Simulation summary

According to HISS, the IrRu (001) surface (Pmma, no. 51) (18.8 Å thick) (remark: doubtful) has a density of states N(E) averaged over approximately EF ± 0.2 eV of 0.773 states/eV per atom. According to rVV10, H8N2ClF (F-43m, no. 216) has a formation enthalpy of -0.8 eV atom⁻¹.